{"formula": "indium gallium oxide (amorphous, 1 In per 2 Ga)", "case": "Ga atom (neighbours O at 1.84, 1.95, 1.99 and 2.02 Å; H at 1.71 Å; nearest metal Ga at 2.97 Å; 1.71 Å from the defect) at an O vacancy holding one H (charge +1; as H on metal; the missing O was bonded to 3 In and 1 Ga; nearest metals Ga at 1.9 Å, In at 2.1 Å, In at 2.3 Å, In at 2.7 Å and In at 3.6 Å)", "xc": "DFT-r2SCAN", "remark": "not checked against measurements; a learned potential made the glass; without the cell's charged background, about 0.2 eV higher per unit of positive charge; with the core hole its sign may differ", "ΔEB(Ga 1s, initial state) with respect to the pristine-film Ga average [eV]": 0.64, "Ga 1s binding energy shift without final-state effects, relative to the same atom in the absence of the defect [eV]": 0.34}
{"formula": "amorphous-phase Ga₂O₃", "case": "Ga atom (bonded to 5 O; to 4 O without the defect; 2.43 Å from the defect) at interstitial H (charge -1; as a hydroxyl; nearest metals Ga at 2.4 Å, Ga at 2.4 Å, Ga at 2.6 Å, Ga at 2.6 Å and Ga at 2.6 Å)", "xc": "DFT-r2SCAN", "remark": "not checked against measurements; a learned potential made the glass; metals trap two of the electrons; includes a lasting rearrangement of the glass; without the cell's charged background, about 0.2 eV higher per unit of positive charge; with the core hole its sign may differ", "ΔEB(Ga 1s, initial state) with respect to the pristine-film Ga average [eV]": 0.17, "Ga 1s binding energy shift without final-state effects, relative to the same atom in the absence of the defect [eV]": -0.14}
{"formula": "gallium zinc oxide (amorphous, 5 Ga per 1 Zn)", "case": "Ga atom (bonded to 5 O; 3.15 Å from the defect) at interstitial H (charge +1; as a hydroxyl; nearest metals Ga at 2.3 Å, Ga at 2.4 Å, Ga at 2.6 Å, Zn at 2.6 Å and Ga at 3.1 Å)", "xc": "DFT-r2SCAN", "remark": "not checked against measurements; a learned potential made the glass; without the cell's charged background, about 0.2 eV higher per unit of positive charge; with the core hole its sign may differ", "ΔEB(Ga 1s, initial state) with respect to the pristine-film Ga average [eV]": 0.34, "Ga 1s binding energy shift without final-state effects, relative to the same atom in the absence of the defect [eV]": 0.18}
{"formula": "indium gallium oxide (amorphous, 1 In per 5 Ga)", "case": "Ga atom (bonded to 5 O; to 4 O without the defect; 2.46 Å from the defect) at interstitial H (charge -1; as H on metal; nearest metals In at 1.8 Å, Ga at 2.5 Å, Ga at 2.7 Å, Ga at 2.9 Å and Ga at 3.0 Å)", "xc": "DFT-r2SCAN", "remark": "not checked against measurements; a learned potential made the glass; usually not the lowest form at this charge; without the cell's charged background, about 0.2 eV higher per unit of positive charge; with the core hole its sign may differ", "ΔEB(Ga 1s, initial state) with respect to the pristine-film Ga average [eV]": -0.36, "Ga 1s binding energy shift without final-state effects, relative to the same atom in the absence of the defect [eV]": -0.03}